Simulation summary

Within HSE06, the Zr-Co-Ag compound Zr2Co2Ag in Immm (+0.75% biaxial strain parallel to (001)) (remark: doubtful: it relaxed to a cell whose proportions differ from the given one's by over 8%) is found to have a computed electronic band gap of 0.0 eV.
Within HSE06, LaSbO4 in Cmmm is found to have a computed electronic band gap of 2.6 eV.